CuPt-ordered Ga$_{2}$AsSb, Si$_{As}$, 1 in 7 / DFT-PBE / a-axis lattice constant: 4.209 angstrom / unit cell dimension c: 20.87 angstrom / average of the 4 shortest interatomic distances from the doping site: 2.448 angstrom / atomic volume change ΔΩ/Ω$_{0}$: -0.676 %
C49-titanium disilicide / DFT (LDA) / density of electronic states g(E) within roughly 0.2 eV on either side of the Fermi level: 0.259 states/eV per atom
Fe4Co (I4/m), (110) surface, 9.0 Å film / PET-OMat-S (machine-learned potential) / specific surface energy: 2.59 J/m²
Pt$_{2}$GeSi (Pmn2$_{1}$, No. 31), (100) facet, 5.5 Å film / DFT-PBE / mean NN distance: 2.426 angstrom / film thickness (nucleus to nucleus): 3.812 angstrom / minimum atomic pair distance r$_{min}$: 2.387 angstrom